{"formula": "amorphous InGaZnO4 (cooled at 270 K/ps)", "case": "Zn atom (bonded to 6 O; to 5 O without the defect; 2.98 Å from the defect) at interstitial H (charge -1; as H on metal; nearest metals Ga at 1.6 Å, Ga at 2.2 Å, In at 2.2 Å, Ga at 2.8 Å and Zn at 3.0 Å)", "xc": "HSE06 on r2SCAN geometries", "remark": "such values missed their lab check; a learned potential made the glass; usually not the lowest form at this charge", "C_Q(⁶⁷Zn) [MHz]": 24.5}
{"formula": "Ir(OAc)₃ → Ir(OAc)₂ + OAc (gas phase)", "xc": "PBE0-D3(BJ)//ωB97X-D3(BJ)", "remark": "not checked against measurements", "bond dissociation energy at 0 K [eV]": 3.26}
{"formula": "β-Si3N4(0001) with 6.0 OH and 6.0 NH per nm²", "case": "reaction O-H* + Hf(NMe2)4 → O-Hf(NMe2)3* + HNMe2 (Hf(NMe2)4 = tetrakis(dimethylamido)hafnium) at a full inhibitor layer of (dimethylamino)trimethylsilane (bound by SiMe3(NMe2) + H* → SiC3H9* + C2H7N; 2.0 per nm²), less one molecule per cell,, 1.50 nm² cell", "xc": "rev-vdW-DF2//r2SCAN+rVV10", "remark": "not checked against measurements; from a constrained structure, not a true saddle; the slab has a lower form", "ETS − E(separated reactants) [eV]": -1.01, "activation barrier from the adsorbed state [eV]": 0.08, "ΔE‡ shift of the TS level by the inhibitor (inhibited − uninhibited, best site on each) [eV]": -0.14}
{"formula": "single Ta_Si defect 1.5 Å beneath the Si-terminated IrSi(011) surface", "case": "axes b < a < c", "xc": "r2SCAN+rVV10 on rescaled rev-vdW-DF2 geometries", "remark": "the same calculation in rev-vdW-DF2 missed its lab check on pure metals; a whole plane shifted sideways, so it may depend on the slab's size", "reaction energy ΔE for host + Ta(s) → Ta-substituted host + Si(s) [eV]": 1.11}
{"formula": "LaF₃(0001) slab", "case": "ligand transfer F* + SiCl(CH3)3 → Cl* + SiF(CH3)3, which hands Cl to a top La atom (originally bonded to 9 F), 1.33 nm² cell", "xc": "r2SCAN+rVV10", "ZPE correction to the activation energy from the adsorbed state [eV]": 0.02, "ZPVE correction to the saddle-point energy relative to isolated reactants [eV]": 0.06, "ZPE contribution to the adsorption energy of the unreacted adsorbed state [eV]": 0.04, "ZPE(separated products) − ZPE(separated reactants) [eV]": 0.01}
{"formula": "zinc-blende indium(III) phosphide", "sg": "F4̄3m, No. 216", "case": "Ta_In center", "xc": "G0W0@r2SCAN + r2SCAN+rVV10 relaxation energies", "remark": "spin-orbit coupling matters here, and is left out; less sure for a partly filled d or f shell; not converged with the cell's size; not checked against measurements", "(+2/+1) charge transition level above the VBM [eV]": 0.70}
{"formula": "gas-phase reaction GaMe2(OEt) → GaHMe2 + MeCHO", "xc": "ωB97M-V//PBE0-D3(BJ)", "remark": "not checked against measurements; the saddle lies below the separated products", "HTS − H_reactants at 298 K, single step [kJ/mol]": 128.1, "ΔG^‡ for one step at 298 K, 1 bar [kJ/mol]": 131, "ΔG^‡ for one step at 500 K, 1 bar [kJ/mol]": 132, "ΔG^‡ for one step at 700 K, 1 bar [kJ/mol]": 132}
{"formula": "δ-gallium", "case": "r2SCAN structure", "xc": "HSE06 + Boltzmann transport with a constant mean free path", "remark": "not checked against measurements", "orbital MR (B ⊥ I, Bλ = 100 T nm, three-axis average) [%]": 11, "orbital MR (B ⊥ I, Bλ = 1000 T nm, three-axis average) [%]": 140, "orbital magnetoresistance with field parallel to current (average of three axes, B times mean free path = 100 T nm) [%]": 6.1, "orbital magnetoresistance with field parallel to current (average of three axes, B times mean free path = 1000 T nm) [%]": 58}